Computed values

[DFT (PBEsol)] ordered LaP0.8As0.2, (001) slab, approx. thickness: 11 Å, orientation: {110} (parent cubic basis): work function φ = 3.32 eV
[r²SCAN+D3(BJ)] (11-20) Ti2PdN surface (space group R-3m, #166), 4.4 Å thick film: work function φ = 3.63 eV
[DFT (PBEsol)] SrMg2Ag4, (100) slab, with a thickness of about 11 Å, orientation given in the ordered crystal's own axes: work function φ = 3.99 eV
[HSE06 hybrid DFT] (001) plutonium dodecaboride surface (space group Fm-3m, #225), 11.1 Å thick film: work function φ = 5.19 eV
[HSE06 hybrid DFT] (11-20) CrMoCN surface (space group P3m1, #156), 5.6 Å thick film: work function φ = 4.22 eV
[EV93] (100) PtAu surface (space group Cmmm, #65), 5.6 Å thick film: work function φ = 4.43 eV
[HSE03] (001) CaPdAs2 surface (space group Cmcm, #63), 4.6 Å thick film: work function φ = 4.30 eV
[DFT (PBEsol)] (100) TiCoAl surface (space group I4mm, #107), 7.0 Å thick film: work function φ = 3.91 eV